DFT results

Task: estimate the transition-state theory on r²SCAN+rVV10 result for one O atom on free-standing single-layer 1H-MoS$_{2}$ with an opposite-face S divacancy of minimal separation (remark: not checked against measurements; bonds of the sheet break open; only between two bound sites, not for getting free; assumes that the spin changes freely; leaving the opening costs more; rough, by a factor of ten or more; no tunnelling).
Answer: log10 of the rate of crossing the barrier through the sheet in s⁻¹ (from where it lands, 25 °C) -7.3, log10 of the prefactor for crossing the barrier through the sheet in s⁻¹ (from where it lands, 25 °C) 13.2, log10 of the rate of crossing the barrier through the sheet in s⁻¹ (from where it lands, 400 °C) 4.0 and log10 of the prefactor for crossing the barrier through the sheet in s⁻¹ (from where it lands, 400 °C) 13.1

Task: estimate the transition-state theory on rev-vdW-DF2 on r²SCAN+rVV10 geometries result for the system of one Br atom and a single unsupported 1H-WS$_{2}$ sheet without defects (remark: not checked against measurements; bonds of the sheet break open; new bonds form within the sheet; the atom probably desorbs more easily than it passes; rough, by a factor of ten or more; no tunnelling).
Answer: log10 of the rate of crossing the barrier through the sheet in s⁻¹ (from where it lands, 25 °C) -147.4 and log10 of the rate of crossing the barrier through the sheet in s⁻¹ (from where it lands, 400 °C) -59.2